Compound & Space group & Theory & K0 [GPa] \\
\hline
CsAuHgS2 & Cmme, orthorhombic & r2SCAN meta-GGA & 20 \\